| Formula | System | Theory | Remark | Result |
|---|---|---|---|---|
| Ir(CH2CHCH2)3/H2 thermal ALD process for Ir on Ir(211) | doses: 10 Pa for 2 s then 100 Pa for 10 s, with 5 s purges | a mean-field microkinetic model on RPBE//rev-vdW-DF2 (worse than guessing on published processes) | this model missed its lab check; every site acts as a step edge in the model; the precursor already loosens a ligand as it lands; the model has no sink for the precursor's carbon, so any that stays limits growth; the window has gaps | T_low of the atomic layer deposition window, scanned from 50 to 400 °C 50 °C |
| gas-phase reaction ScCp2(tBu) → ScCp2 + tBu | - | a collision-limit estimate on ωB97M(2)//PBE0-D3(BJ) | not checked against measurements | upper bound on log10(k∞/s⁻¹) at 200 °C -2.7; upper bound on log10(k∞/s⁻¹) at 300 °C 1.4; upper bound on log10(k∞/s⁻¹) at 400 °C 4.2 |
| non-crystalline SiO2 with 4.1 surface OH groups per square nanometer | reaction O-[C5H13O2Si]* + MoCl5 → O-MoCl4* + [C5H13O2Si]Cl at a full inhibitor layer of trimethoxy(propyl)silane (bound by Si(nPr)(OMe)3 + H* → SiC5H13O2* + CH4O; 2.8 per nm²), 1.45 nm² cell, gas at 10 Pa | transition-state theory on HSE06-D3(BJ)//r2SCAN+rVV10 | not checked against measurements; an unconfirmed saddle; one patch of a glass that a learned potential made; the separated products may be too high; the slab has a lower form; with estimated vibrations | log10 of the net rate per site in s⁻¹ at 250 °C, ignoring competing reactions -19.8; log10 of the net rate per site in s⁻¹ at 400 °C, ignoring competing reactions -15.5; log10 of the net rate per site in s⁻¹ at 550 °C, ignoring competing reactions -12.7 |
| atomic nitrogen adsorbed on the silicon-terminated (011) surface of IrSi | axes b < a < c, 1.3 N atoms/nm², most stable site | rev-vdW-DF2 | - | ν_min(N) (lowest of 3 modes, fixed host) 450 cm⁻¹; wavenumber ν̃ of the second highest of three localised nitrogen vibrations in a static lattice 461 cm⁻¹; vibrational wavenumber of N in the frozen host (highest of its three modes) 597 cm⁻¹ |